Simulation summary

## W2MoSi6 (space group Fmmm, no. 69), neutral missing Si atom (next to 1 Mo, 5 Si and 4 W), 27-atom supercell
DFT (PBEsol) results
density of electronic states g(E) within roughly 0.4 eV on either side of the Fermi level: 0.355 states/eV per atom

## Pd6SiGe2 (space group P3, no. 143)
AM05 results
density of electronic states g(E) within roughly 0.4 eV on either side of the Fermi level: 0.218 states/eV per atom
Pd2Si–Pd2Ge mixing energy (P31m endmembers as reference): 7.372 meV atom⁻¹

## AlCu (space group R-3m, no. 166)
DFT (PBEsol) results
density of electronic states g(E) within roughly 0.4 eV on either side of the Fermi level: 0.317 states/eV per atom

## V2AlO4 (space group I41/amd, no. 141)
DFT (PBEsol) results
remark: doubtful
density of electronic states g(E) within roughly 0.4 eV on either side of the Fermi level: 0.384 states/eV per atom

## sudovikovite (platinum diselenide), substitutional P impurity at the Se site, doped with 5.56% phosphorus
rev-vdW-DF2 results
remark: doubtful: the average over energy may be far from the value at the Fermi level itself, and can even change the other way
density of electronic states g(E) within roughly 0.4 eV on either side of the Fermi level: 0.286 states/eV per atom

## 211 MAX phase Nb2AlC, substitutional Ga impurity at the Al site, sublattice concentration 1/8
r2SCAN meta-GGA results
density of electronic states g(E) within roughly 0.4 eV on either side of the Fermi level: 0.343 states/eV per atom

## Sn2CGe (space group Pmn21)
r2SCAN meta-GGA results
density of electronic states g(E) within roughly 0.4 eV on either side of the Fermi level: 0.072 states/eV per atom

## Pr2Co2I (space group P63/mmc, no. 194)
DFT (PBE) results
density of electronic states g(E) within roughly 0.4 eV on either side of the Fermi level: 2.699 states/eV per atom
degree of spin polarisation around EF: 75.96 %
maximum local spin moment: 2.219 μ_B

## TiNbO4 (space group P-421m, no. 113), neutral missing O atom (next to 1 Nb and 2 Ti), 24-atom supercell
DFT-LDA results
density of electronic states g(E) within roughly 0.4 eV on either side of the Fermi level: 0.593 states/eV per atom

## CoNiSi4 (space group P4/mmm, no. 123), neutral Si interstitial, 24-atom supercell
DFT (PBE) results
density of electronic states g(E) within roughly 0.4 eV on either side of the Fermi level: 0.229 states/eV per atom

## Li5Sn2 (space group R-3m), neutral Li vacancy (next to 5 Li and 3 Sn), 28-atom cell
r2SCAN meta-GGA results
density of electronic states g(E) within roughly 0.4 eV on either side of the Fermi level: 0.178 states/eV per atom

## HfSSe (space group P-6m2, no. 187)
r²SCAN+D3(BJ) results
remark: doubtful: the average over energy may be far from the value at the Fermi level itself, and can even change the other way
density of electronic states g(E) within roughly 0.4 eV on either side of the Fermi level: 0.117 states/eV per atom

## dicobalt phosphide (space group P-62m, no. 189)
DFT-LDA results
density of electronic states g(E) within roughly 0.4 eV on either side of the Fermi level: 1.051 states/eV per atom
degree of spin polarisation around EF: -49.30 %
maximum local spin moment: 0.715 μ_B

## Pd2AuSn2 (space group P3m1, no. 156)
DFT (PBEsol) results
remark: doubtful
density of electronic states g(E) within roughly 0.4 eV on either side of the Fermi level: 0.323 states/eV per atom

## AgLi5AlSn (space group R3m, no. 160)
DFT (PBEsol) results
density of electronic states g(E) within roughly 0.4 eV on either side of the Fermi level: 0.327 states/eV per atom

## ScBAs2 (space group Cm, no. 8)
r2SCAN meta-GGA results
density of electronic states g(E) within roughly 0.4 eV on either side of the Fermi level: 0.219 states/eV per atom

## CsErSe4 (space group P4/nbm, no. 125)
r2SCAN meta-GGA results
remark: not the ground state
density of electronic states g(E) within roughly 0.4 eV on either side of the Fermi level: 0.221 states/eV per atom
degree of spin polarisation around EF: -65.21 %
maximum local spin moment: 2.893 μ_B

## Ti3CN2 (space group P-3m1, no. 164)
DFT (PBE) results
density of electronic states g(E) within roughly 0.4 eV on either side of the Fermi level: 0.374 states/eV per atom

## NbWMo2Se8 (space group P3m1)
revPBE results
density of electronic states g(E) within roughly 0.4 eV on either side of the Fermi level: 0.217 states/eV per atom

## GeSi2C2Sn (space group P3m1), neutral Si-on-Sn antisite (site 2 of 2), 36-atom cell
DFT-LDA results
density of electronic states g(E) within roughly 0.4 eV on either side of the Fermi level: 0.118 states/eV per atom

## RuAl2 (space group P4/mmm, no. 123), neutral missing Al atom, 24-atom supercell
DFT (PBEsol) results
density of electronic states g(E) within roughly 0.4 eV on either side of the Fermi level: 0.444 states/eV per atom

## Nb3As (space group Pm-3n, no. 223)
DFT (PBE) results
density of electronic states g(E) within roughly 0.4 eV on either side of the Fermi level: 0.557 states/eV per atom

## beta′-AuZn, substitutional In impurity at the Au site, doped with 25% indium
SCAN results
density of electronic states g(E) within roughly 0.4 eV on either side of the Fermi level: 0.252 states/eV per atom

## ThAl2 (space group P6/mmm, no. 191), neutral Th interstitial, 36-atom supercell
DFT (PBEsol) results
density of electronic states g(E) within roughly 0.4 eV on either side of the Fermi level: 0.618 states/eV per atom

## B20 nickel monosilicide (space group P213, no. 198), substitutional Al impurity at the Ni site, doped with 6.25% aluminum
r2SCAN meta-GGA results
density of electronic states g(E) within roughly 0.4 eV on either side of the Fermi level: 0.387 states/eV per atom

## ordered Zr0.5Ti0.5PtTe4 (space group P2/m, no. 10), substitutional Bi impurity at the Te site (site 2 of 4), doped with 12.5% bismuth
DFT-LDA results
density of electronic states g(E) within roughly 0.4 eV on either side of the Fermi level: 0.497 states/eV per atom

## Li2AgP (space group P63/mmc, no. 194), substitutional Cd impurity at the Li site, doped with 25% cadmium
optB88-vdW results
density of electronic states g(E) within roughly 0.4 eV on either side of the Fermi level: 0.214 states/eV per atom

## LuPdIn (space group P31m, no. 157), neutral Pd on the Lu site, 27-atom supercell
DFT (PBEsol) results
density of electronic states g(E) within roughly 0.4 eV on either side of the Fermi level: 0.564 states/eV per atom

## ordered Hf1.5Zr0.5Mo0.5W0.5N3 (space group R3, no. 146), neutral missing Hf atom (site 2 of 3), 48-atom supercell
optB86b-vdW results
density of electronic states g(E) within roughly 0.4 eV on either side of the Fermi level: 0.406 states/eV per atom

## Na5NiSO2 (space group P4/mmm, no. 123), neutral interstitial N, 36-atom supercell
r²SCAN+rVV10 results
remark: doubtful
density of electronic states g(E) within roughly 0.4 eV on either side of the Fermi level: 0.230 states/eV per atom
degree of spin polarisation around EF: -66.04 %

## ordered Fe3Al0.5In0.5C (space group Fm-3m, no. 225)
DFT (PBEsol) results
density of electronic states g(E) within roughly 0.4 eV on either side of the Fermi level: 0.976 states/eV per atom
degree of spin polarisation around EF: -41.05 %
maximum local spin moment: 1.018 μ_B

## WHfO4 (space group Cmmm), Sc substituting for W, 1 in 4
DFT (PBE) results
remark: doubtful
density of electronic states g(E) within roughly 0.4 eV on either side of the Fermi level: 0.433 states/eV per atom